## VTaO4(010) surface in Cmmm, no. 65, 10.1 Å thick film
DFT (PBE) results
mean nearest-neighbour distance: 1.972 Å
slab thickness d between the centres of the outermost atoms: 9.315 Å
closest atom–atom distance: 1.924 Å